Calculated properties

When Mg2CdSe3 in Cmc21 is calculated with PBEsol+D3(BJ) (remark: doubtful: it includes the strain energy of another functional's geometry), the E_mix (ref. CdSe and MgSe, both P63mc) is 2.456 meV per atom.